Simulation summary

a-In-Ga-O (cation ratio In:Ga = 1:5), Ga atom (bonded to 5 O; 3.84 Å from the defect) at interstitial H (charge -1; as H on metal; nearest metals Ga at 1.6 Å, Ga at 1.9 Å, Ga at 2.6 Å, Ga at 2.9 Å and Ga at 3.0 Å) by HSE06 on r2SCAN geometries (remark: such values missed their lab check; a learned potential made the glass; usually not the lowest form at this charge) => nuclear quadrupole coupling constant C_Q of ⁷¹Ga 24.1 MHz
the reaction TaCl5* + H* → TaCl4* + HCl* on Si-terminated TaSi2(10-12) precovered with 13.8 H per nm², 1.53 nm² cell by rev-vdW-DF2 (remark: the surface itself rearranges; the layer rearranges into a higher form than its reference, and a lower one may exist; the barrier may be too low, as DFT didn't follow the whole path; DFT didn't follow the whole path) => breaking Ta-Cl bond distance at the TS 3.17 angstrom, forming Cl-H bond distance at the TS 1.33 angstrom, ν‡ (magnitude of the imaginary frequency, fixed slab) 41 1/cm, total net Bader charge of the adsorbed species in the TS geometry -0.01 e, ZPE correction to the forward barrier -0.03 eV
Al(C2H5)3_ad → Al(C2H5)2_ad + C2H5_ad on I-precovered Al3Ta(110) (Al-term., 5.0 I_ad/nm²), surface cell area 1.4 nm² by harmonic transition-state theory on RPBE//rev-vdW-DF2 (remark: the saddle has no imaginary mode on a rigid slab; any barrier to entering the layer is left out; may be too fast, as any rise to the separated fragments isn't counted) => log₁₀ of the reaction probability per gas-surface collision at 300 °C, without blocking by the layer -16.2
rutile TiO2 with 1 Ti replaced by Al and 1 interstitial hydrogen in a supercell of 8 formula units, lowest-energy configuration found, (101) film coherently strained to RuO2, space group P1, ideal rutile axes by LDA (remark: not checked against measurements; for one orientation of the dopants; the film keeps a shear from its dopants' order) => unit-cell dimension a 4.637 angstrom, cell parameter along the b axis 4.357 angstrom, lattice parameter c 2.921 angstrom
IGZO [R3m], platinum-for-gallium substitution, chemically ordered cell, 1E20 defects/cc, each of charge -1, Pt relaxes away from the substitutional site, carrier scattering of phonons omitted, direction-averaged by PBEsol (partly with r2SCAN force constants) + T-matrix and Boltzmann transport (remark: the same calculation in r2SCAN missed its lab check on dopants that give free carriers; the real, disordered material conducts heat much less well) => lattice thermal conductivity κL at 300 K in the mass-only approximation for defect scattering 19.4 W/(m K)
tantalum heminitride [P-31m], gallium diffusion via vacancies, substitutional on the Ta site, paired with a Ta vacancy, chemical potentials limited by the elemental phases or spontaneous vacancy formation, competing compounds neglected by optB86b-vdW on r2SCAN geometries (remark: the same calculation in r2SCAN missed its lab check; diffusion in real samples may be far faster) => Ea for diffusion, equilibrium cv, Ta-rich 5.82 eV, Ea for diffusion, equilibrium cv, N-rich 4.28 eV
gaseous MoCp2Br, name: bromobis(cyclopentadienyl)molybdenum by G0W0@ωB97X-D3(BJ)//ωB97X-D3(BJ) (remark: not checked against measurements) => negative of the energy of occupied level 1 relative to vacuum, counted from the highest, degenerate levels grouped 6.4 eV, negative of the energy of occupied level 2 relative to vacuum, counted from the highest, degenerate levels grouped 6.7 eV, negative of the energy of occupied level 3 relative to vacuum, counted from the highest, degenerate levels grouped 8.4 eV, negative of the energy of occupied level 4 relative to vacuum, counted from the highest, degenerate levels grouped 9.1 eV, negative of the energy of occupied level 5 relative to vacuum, counted from the highest, degenerate levels grouped 9.5 eV, negative of the energy of occupied level 6 relative to vacuum, counted from the highest, degenerate levels grouped 9.5 eV
amorphous In-Ga-Zn oxide (In:Ga:Zn = 2:3:1), Ga atom (neighbours O at 1.86, 1.86 and 1.88 Å; nearest metal Ga at 2.82 Å; 1.63 Å from the defect) with the most spin in its sphere at an O vacancy with one H 2.3 Å away (charge 0; as H on metal; the missing O was bonded to 2 Ga and 1 Zn; the metals nearest to the vacant site are Ga at 1.6 Å, Zn at 2.6 Å, Ga at 2.9 Å, Zn at 3.4 Å and Ga at 3.4 Å) by HSE06 on r2SCAN geometries (remark: a learned potential made the glass; this form is never the stable one in HSE06) => atomic s spin population ρs in the PAW sphere 0.180 electrons, np↑ − np↓ within the atomic PAW sphere 0.136 electrons, d component of the site-projected spin magnetisation (PAW sphere) 0.002 electrons
vapor-phase ligand metathesis of TiH3Cl with BH3 giving TiH4 and BH2Cl by collision-limit rate theory on CCSD(T)//ωB97X-D3(BJ) (remark: not checked against measurements; no saddle was found, and the real rate may be far lower; the pair may be trapped as a complex) => log10 of an upper limit on the rate constant (cm³ molecule⁻¹ s⁻¹) at 100 °C in the high-pressure limit -26.9, log10 of an upper limit on the rate constant (cm³ molecule⁻¹ s⁻¹) at 200 °C in the high-pressure limit -23.2, log10 of an upper limit on the rate constant (cm³ molecule⁻¹ s⁻¹) at 300 °C in the high-pressure limit -20.7, log10 of an upper limit on the rate constant (cm³ molecule⁻¹ s⁻¹) at 400 °C in the high-pressure limit -19.0
ZnSe (F-43m) at a substitutional P doping level of 6.9×10²⁰ cm⁻³ (Se-site dopant fraction x = 3.12%), periodic neutral impurities, r2SCAN lattice of the undoped host, spin-orbit coupling neglected by TASK on r2SCAN geometries (remark: not checked against measurements) => VBM energy of the doped crystal relative to the pristine VBM, after alignment at the host cores 0.134 eV, Bloch character retained by the valence band edge 89 %, P contribution to the valence band maximum 9.1 %, ΔE_CBM (doped minus undoped, host cores aligned) 0.077 eV, remaining spectral weight at the bottom of the conduction band 99 %, P contribution to the conduction band minimum 1.4 %
β-Si3N4(0001) with surface densities of 6.0 nm⁻² for OH and 6.0 nm⁻² for NH, band of the O-H stretch of hydrogen-bonded OH bonded to Si (2 modes per cell) at the reacting site before the step O-H* + SiMe3(NMe2) → O-SiMe3* + HNMe2, cell area 1.5 nm² by rev-vdW-DF2 (remark: such values missed their lab check in r2SCAN+rVV10) => intensity-weighted centroid of the harmonic frequencies 3446 1/cm
protonolysis reaction Ta(CH3O)3Cl2(g) + CH3OH(g) → Ta(CH3O)4Cl(g) + HCl(g) by PW6B95-D3(BJ)//ωB97X-D3(BJ) (remark: the same calculation in ωB97M-V missed its lab check on transition metals' reaction enthalpies) => ΔH_rxn at 298 K 9.2 kJ/mol
4H-carborundum [P63mc], arsenic-for-silicon substitution adjacent to a nitrogen-for-carbon substitution, global-minimum configuration found for each charge state by HSE06 (remark: a charge isn't stable at this strain; not checked against measurements) => (+1/0) charge transition level above the VBM at -1.5% hydrostatic volume change 1.829 eV, (+1/0) charge transition level above the VBM at -2% biaxial strain in the (001) plane 1.827 eV
pristine titanium (0001) substrate, C atom (in C2H5O; bonded to 3 H and C) of reacted EtOH (split into C2H5O (on Ti) and H (on Ti)), surface coverage 0.84 nm⁻² by r2SCAN ΔSCF on r2SCAN+rVV10 geometries (remark: its lab check passed, but had no case like this; other products may be lower) => binding energy of the C 1s photoemission line (zero at the Fermi level, calibrated using one measured line) 285.20 eV
pristine tantalum (110) substrate, surface Ta atom (bonded to 10 Ta, and to F and S of the adsorbate; level with the adsorbate-free surface's top heavy atom; one of 2 alike) beside reacted SF6 (split into FS (on Ta) and 5 × F (on Ta)), surface coverage 0.81 nm⁻² by r2SCAN on r2SCAN+rVV10 geometries (remark: other products may be lower) => ground-state q_Bader(Ta) 0.43 e, Ta Bader charge (core-hole state, incl. hole charge) -0.23 e
gaseous AlMe3(C2H4), name: (ethylene)trimethylaluminium by binary-encounter-Bethe (BEB) theory on G0W0 levels//ωB97X-D3(BJ) (remark: not checked against measurements) => position of the maximum in the electron ionisation cross-section 68 eV
initially bare Mo(211), after adsorbing 4.1 S per nm², reaction S(g) → S(surface), 0.97 nm² cell by r2SCAN+rVV10 (remark: this method missed its lab check; r2SCAN+rVV10's magnetism here may be an artefact) => integral reaction energy at this coverage, averaged from zero coverage -6.25 eV
tetragonal strontium titanium trioxide, iridium-for-titanium substitution, total spin moment of 2 μB in the +1 charge state and 1 μB in the 0 charge state by r2SCAN (remark: depends on the cell's size; may include a distortion of the host itself; such values missed their lab check) => structural relaxation energy of the q = +1 state from the atomic positions of the q = 0 state 0.72 eV, Huang–Rhys S of the final charge state +1 after a vertical transition at the geometry of charge state 0 13, ħω_eff, charge state q = +1, along the +1/0 configuration coordinate 42 meV, structural relaxation energy of the q = 0 state from the atomic positions of the q = +1 state 0.73 eV, Huang–Rhys S of the final charge state 0 after a vertical transition at the geometry of charge state +1 13, ħω_eff, charge state q = 0, along the +1/0 configuration coordinate 43 meV
the reaction Mo(OH)Cl4* → MoCl4* + OH* on Mo/Si-terminated tetragonal MoSi2(110) by harmonic transition-state theory on optB88-vdW//rev-vdW-DF2 (remark: the same calculation in rev-vdW-DF2 missed its lab check on barriers) => log10(kf/s⁻¹) at 200 °C 4.7, log10(kf/s⁻¹) at 300 °C 6.2, log10(kf/s⁻¹) at 400 °C 7.2, log10 of the site-normalized backward rate constant in s⁻¹ at unit coverages, 300 °C 3.6
Cu diffusion along the Σ13 (510)[001] symmetric tilt grain boundary in fcc Al by r2SCAN (remark: this method missed its lab check) => E_seg relative to the most stable bulk Al site (negative = bound) -0.60 eV
reaction Sc(MeCp)* → Sc* + (MeCp)* on Sc/Si-terminated ScSi(010) (axes c < a < b) by harmonic transition-state theory on RPBE//rev-vdW-DF2 (remark: the saddle has no imaginary mode on a rigid slab; DFT didn't follow the whole path) => log10(kf/s⁻¹) at 200 °C -3.0, log10(kf/s⁻¹) at 300 °C -0.4, log10(kf/s⁻¹) at 400 °C 1.4, log10 of the site-normalized backward rate constant in s⁻¹ at unit coverages, 300 °C 7.7
otherwise H-covered Si(110), band of the rock of BH2 bonded to Ge (mixed with the bend of SiH bonded to Ge and two Si; one mode per cell) at the reacting site after the step BH3(g) → BH2* + H* (at two bonded surface atoms (bare Ge and bare Ge)), 1.3 nm² cell by r2SCAN+rVV10 (remark: the product may have lower forms) => weight of the assigned motion in the band 72 %
diamond (carbon), substitutional magnesium impurity adjacent to a substitutional oxygen impurity, charge +2, spin 1, about C3v symmetry, nucleus: C with 4 C at 1.48 to 1.55 Å, 1.48 Å from the atom with the most spin, mean of 3 alike by r2SCAN on HSE06 geometries => net unpaired spin inside the atomic Voronoi polyhedron 0.003 electrons
wurtzite GaN [P63mc], Fe on Ga's site next to interstitial N, in its lowest form at each charge by HSE06 (remark: not checked against measurements) => (0/+1) CTL above the VBM 1.59 eV, linear pressure coefficient of ε(+1/0) − E_VBM -9 meV/GPa, d[EC − ε(+1/0)]/dP 47 meV/GPa